Simulation summary

Crystal, Symmetry, Method, Remark, Result
ordered BaGa₂Te₀.₅Se₃.₅, "Pm, #6", GGA-PBEsol, -, hole mass (harmonic mean over directions) 0.737 m_e; shear modulus (Hill average) 15.59 GPa; Young's modulus (Hill average) 39.57 GPa; highest zone-centre vibration of the computed cell 280.2 cm⁻¹; energy of mixing from BaGa2Te4 and BaGa2Se4 in the Cccm structure 6.433 meV/atom; Poisson's ratio (Hill average) 0.269
InCd₂AgSe₄, "I-42m, #121", GGA-PBEsol, doubtful: the gap is so narrow that the bands may be inverted, hole mass (harmonic mean over directions) 0.083 m_e
BaMgS2, Pnma, GGA-PBEsol, -, hole mass (harmonic mean over directions) 0.665 m_e; shear modulus (Hill average) 19.55 GPa; Young's modulus (Hill average) 48.88 GPa; Poisson's ratio (Hill average) 0.250; longitudinal speed of sound in a polycrystal 3.982 km/s; transverse speed of sound in a polycrystal 2.299 km/s
ordered Ba₀.₈₇₅Ca₀.₁₂₅O, "P-6m2, #187", EV93, -, hole mass (harmonic mean over directions) 1.000 m_e
IrAuO₂, "P6₃/mmc, #194", r2SCAN meta-GGA, doubtful: two programs disagree under PBEsol, hole mass (harmonic mean over directions) 2.510 m_e
Li₂NaSb, "R3m, #160", DFT-LDA, doubtful, hole mass (harmonic mean over directions) 0.267 m_e
SiTeS4, P2/m, rev-vdW-DF2, -, hole mass (harmonic mean over directions) 0.324 m_e; shear modulus (Hill average) 20.93 GPa; Young's modulus (Hill average) 52.38 GPa; Poisson's ratio (Hill average) 0.251
Zn₃PbS₄, "I-42m, #121", GGA-PBEsol, -, hole mass (harmonic mean over directions) 0.973 m_e; shear modulus (Hill average) 6.59 GPa; Young's modulus (Hill average) 19.11 GPa; elastic constant C11 84.32 GPa; elastic constant C12 56.38 GPa; elastic constant C13 56.27 GPa
Zn₂CdMg₃O₆, "P3m1, #156", GGA-PBEsol, -, hole mass (harmonic mean over directions) 0.785 m_e; shear modulus (Hill average) 34.88 GPa; Young's modulus (Hill average) 95.52 GPa; elastic constant C11 174.2 GPa; elastic constant C12 99.28 GPa
La₂SSe₂, "Immm, #71", r2SCAN meta-GGA, doubtful, hole mass (harmonic mean over directions) 0.514 m_e
AuCs₂H₅, "I4mm, #107", GGA-PBEsol, -, hole mass (harmonic mean over directions) 1.263 m_e; shear modulus (Hill average) 5.08 GPa; Young's modulus (Hill average) 13.33 GPa; elastic constant C11 17.93 GPa; elastic constant C12 7.96 GPa
RbLiGeF6, P312, r2SCAN meta-GGA, doubtful, hole mass (harmonic mean over directions) 8.229 m_e
Ba₂HFCl₂, "P-4m2, #115", r2SCAN meta-GGA, doubtful, hole mass (harmonic mean over directions) 3.864 m_e
BaZrV2O8, P-3m1, GGA-PBEsol, doubtful, hole mass (harmonic mean over directions) 2.089 m_e
In₂CaSe₄, "Fd-3m, #227", GGA-PBEsol, -, hole mass (harmonic mean over directions) 0.739 m_e; shear modulus (Hill average) 9.08 GPa; Young's modulus (Hill average) 25.74 GPa; elastic constant C11 55.11 GPa; elastic constant C12 50.20 GPa
MgZn2S2Se, I-4m2, GGA-PBEsol, -, hole mass (harmonic mean over directions) 0.408 m_e; shear modulus (Hill average) 25.75 GPa; Young's modulus (Hill average) 68.43 GPa; elastic constant C11 110.6 GPa; elastic constant C12 33.60 GPa
Cs2Ag2HfSeS3, P1, r2SCAN meta-GGA, doubtful, hole mass (harmonic mean over directions) 0.889 m_e
PtAgNaCl₆, "P312, #149", TASK, doubtful, hole mass (harmonic mean over directions) 3.358 m_e
CsZnTlH4, I4mm, r2SCAN meta-GGA, -, hole mass (harmonic mean over directions) 0.561 m_e
BiY₂SbSe₆, "Pm, #6", WC, -, hole mass (harmonic mean over directions) 0.821 m_e
CdZnMgSSe₂, "Cc, #9", r2SCAN meta-GGA, -, hole mass (harmonic mean over directions) 0.464 m_e; highest zone-centre vibration of the computed cell 342.1 cm⁻¹; energy of mixing from MgCd2SSe2 and MgZn2SSe2 in the Cmc21 structure 0.811 meV/atom
CdAt₂, "R-3m, #166", rMS-RPBEl, -, hole mass (harmonic mean over directions) 0.752 m_e
RhClI₂, "C2/m, #12", SCAN+rVV10, -, hole mass (harmonic mean over directions) 1.348 m_e
HfPdGe, F-43m, DFT-LDA, -, hole mass (harmonic mean over directions) 0.415 m_e
ordered Mg₀.₂₅Hg₀.₅Zn₀.₂₅S, "R3m, #160", PBEsol+D3(BJ), -, hole mass (harmonic mean over directions) 0.245 m_e
LuScTi2O7, C2, r2SCAN meta-GGA, doubtful, hole mass (harmonic mean over directions) 1.864 m_e
BaZnMgTe3, Cmcm, GGA-PBEsol, doubtful: the gap is so narrow that the bands may be inverted, hole mass (harmonic mean over directions) 0.210 m_e
InYGe₂O₇, "C2, #5", GGA-PBEsol, -, hole mass (harmonic mean over directions) 1.375 m_e; shear modulus (Hill average) 41.65 GPa; Young's modulus (Hill average) 112.6 GPa; highest zone-centre vibration of the computed cell 882.5 cm⁻¹; Poisson's ratio (Hill average) 0.352; longitudinal speed of sound in a polycrystal 5.925 km/s
ZnCdMgS₃, "P6₃mc, #186", r2SCAN+rVV10, -, hole mass (harmonic mean over directions) 0.673 m_e
Sr₃PBr₃, "Pm-3m, #221", SCAN+rVV10, -, hole mass (harmonic mean over directions) 0.440 m_e
Mg₂GeO₄, "P-3m1, #164", HLE17, -, hole mass (harmonic mean over directions) 3.784 m_e
VGaO₄, "C2/m, #12", WC, doubtful, hole mass (harmonic mean over directions) 2.558 m_e